Computed values

rhombohedral MoS2, chromium atom occupying a molybdenum lattice site (Cr_Mo)
functional: HSE06
remark: less sure for a partly filled d or f shell; this method missed its lab check
transition level ε(0/-) measured from the VBM: 0.76 eV
transition level ε(0/-) measured down from the CBM: 0.58 eV

the gas-phase reaction SiMe3Br → SiMe2Br + Me
functional: a collision-limit estimate on ωB97M-V//PBE0-D3(BJ)
remark: not checked against measurements
log10 of the upper limit to the high-pressure-limit rate constant (s⁻¹) at 200 °C: -24.4
log10 of the upper limit to the high-pressure-limit rate constant (s⁻¹) at 300 °C: -16.8
log10 of the upper limit to the high-pressure-limit rate constant (s⁻¹) at 400 °C: -11.5

GaAs(100)-(2×2), ending in As dimers with one H each, band of the As-H stretch of AsH bonded to As and two Ga (4 modes per cell), 1.3 nm² cell
functional: r2SCAN+rVV10
intensity-weighted ⟨ν̃_harm⟩: 2177 cm^-1
Morse estimate of the anharmonic vibrational wave number: 2096 cm^-1
harmonic wavenumber after deuteration (H → D): 1550 cm^-1

rutile SnO2, tin monovacancy (V_Sn), charge -4, no free-carrier scattering, averaged over directions
functional: PBEsol (partly with r2SCAN force constants) + T-matrix and Boltzmann transport
remark: the same calculation in r2SCAN missed its lab check on dopants that give free carriers; the defect's scattering is probably a little low; the change in the bonds probably reaches beyond the atoms calculated; a lower structure may have been missed; this charge state may not be the stable one
defect density threshold for 10% suppression of κ_ph at T = 300 K: 8.6e+18 per cm³
defect density threshold for 50% suppression of κ_ph at T = 300 K: 1.1e+20 per cm³

SiH3Cl_ad → SiH3_ad + Cl_ad on δ-Ni2Si (100) (Ni-terminated, axes b < a < c)
functional: optB88-vdW//rev-vdW-DF2
remark: the same calculation in rev-vdW-DF2 missed its lab check; the barrier may be too low, as DFT didn't follow the whole path; it probably has a faster way to split
E_TS − E_IS, with the adsorbed reactant as initial state: 0.64 eV
apparent activation energy relative to the gas-phase reactant: -1.06 eV

reaction Rh(CH2CHCHCH2)(Cp)* + O* → Rh(CH2CHCHCH2)* + cyclo[CH(O)CHCHCHCH]* on Rh(111)
functional: rev-vdW-DF2
remark: this method puts whole depositions too far uphill
reaction energy for separately adsorbed reactants and products: 0.40 eV

formation of neutral [Al(C6H4O2)(OH)(H2O)3] and H⁺ from the [Al(C6H4O2)(H2O)4]⁺ cation in water, ligand, in any protonation state: catecholate
functional: LC-ωPBE-D3(BJ)/SMD//B3LYP-D4 with no outer waters and a literature proton hydration energy
remark: the same calculation in ωB97M-V/SMD missed its lab check; the method's mean absolute error on like measurements is 4.1 log units
pKa (25 °C): 4.1

reaction Ru(EtCp)2* → Ru(cyclo[C(CH2CH2)CHCHCHCH])(EtCp)* + H* on Ru(10-11)
functional: r2SCAN+rVV10//rev-vdW-DF2
remark: this method puts whole depositions too far uphill
reaction energy for separately adsorbed reactants and products: -2.75 eV

the reaction Ti(N(CH3)2)2Cl2* → Ti(CH3NCH2)(N(CH3)2)Cl2* + H* on Al-terminated Al3Ti(110)
functional: rev-vdW-DF2
remark: this method puts whole depositions too far uphill
reaction energy for separately adsorbed reactants and products: 0.49 eV

the gas-phase reaction TaEt5 + NH3 → TaEt4(NH2) + C2H6
functional: r2SCAN-D4//PBE0-D3(BJ)
remark: not checked against measurements; the barrier from the reactants' complex may be much higher
ΔH^‡ at 298 K for one step, referenced to isolated reactants: 29.5 kJ mol⁻¹

CoH(PF3)4 on Co(0001)
functional: optB88-vdW//rev-vdW-DF2
remark: the same calculation in rev-vdW-DF2 missed its lab check on binding energies
harmonic Gibbs free energy of adsorption at 10 Pa and 200 °C: 0.59 eV
harmonic Gibbs free energy of adsorption at 10 Pa and 300 °C: 0.86 eV
harmonic Gibbs free energy of adsorption at 10 Pa and 400 °C: 1.13 eV

Si(111), with one H on each top Si atom, etch step (*Si)3Si• + CH3F(g) → (*Si)3SiF + CH3(g) (the dangling bond taking F from CH3F), 1.15 nm² cell
functional: HSE06-D3(BJ)//r2SCAN+rVV10
remark: its k-points omit Γ, so the gap may be too wide
vacuum-referenced energy of the slab's lowest unoccupied state after reaction and desorption of any volatile product: -3.66 eV